First-principles data

Task: estimate the optB88-vdW//rev-vdW-DF2 result for MoOCl$_{4}$(ads) → MoOCl$_{3}$(ads) + Cl(ads) on Mo(321) at an Al precoverage of 5.4 nm⁻² (1.11 nm² cell) (remark: the same calculation in rev-vdW-DF2 missed its lab check on clean surfaces' barriers).
Answer: E$_{a}$,app (from the gas-phase reactant) -5.19 eV and E$_{TS}$(covered) − E$_{TS}$(clean), both relative to the gas phase 1.53 eV

Q: What does r²SCAN+rVV10//rev-vdW-DF2 give for the dissociation of adsorbed RuF₅ into adsorbed RuF₄ and F on Zn-precovered Ru(0001) (15.7 Zn atoms per nm²) (supercell area of 1.02 nm²) (remark: the same calculation in rev-vdW-DF2 missed its lab check on clean surfaces' barriers)?
A: The E$_{a}$,app (from the gas-phase reactant) is -3.17 eV and the E$_{TS}$(covered) − E$_{TS}$(clean), both relative to the gas phase is 1.35 eV.